r²SCAN predicts that the (010) facet of Fr2Tl3I5 (francium thallium iodide) [C2/m, no. 12] (t_film = 5.1 Å) has an electron affinity (EA) of 1.71 eV.